{"formula": "Au3Ni5Co2Fe2", "sg": "Cm, No. 8", "xc": "MACE-MPA-0 (machine-learned potential)", "volume [Å³ per atom]": 13.0}
{"formula": "SrMg5Se5S", "sg": "Cm", "xc": "r2SCAN", "formation energy [eV per atom]": -1.59}
{"formula": "Sc3Si5", "sg": "P31m, No. 157", "case": "neutral Sc self-interstitial (Sc_i), supercell size: 24 atoms, chemical potential limit: Sc-rich", "xc": "AM05", "remark": "doubtful: it includes the strain energy of another functional's geometry", "formation enthalpy [eV]": 1.36}
{"formula": "VHf3C4", "sg": "Pm-3m, No. 221", "case": "neutral vacancy on the C sublattice (v_C) (next to 6 Hf), periodic cell with 32 atoms", "xc": "r2SCAN", "average outward breathing displacement of the defect's nearest neighbours [Å]": 0.053, "max. displacement of host atoms [Å]": 0.053}